Simulation summary

crystal, case, functional, smallest-magnitude principal value of the ¹⁷O hyperfine tensor [MHz], intermediate-magnitude principal value of the ¹⁷O hyperfine tensor [MHz], ¹⁷O A-tensor eigenvalue of largest magnitude [MHz], core-polarisation term of the isotropic ¹⁷O HFCC [MHz]
alpha-quartz silicon dioxide, "B(Si)-N(O) pair, charge -1, spin 1/2, about C1 symmetry, nucleus: O with 1 B at 1.47 Å and 1 Si at 1.58 Å, 2.43 Å from the atom with the most spin", HSE06 hybrid DFT, 0.25, 0.72, -12.1, 3.14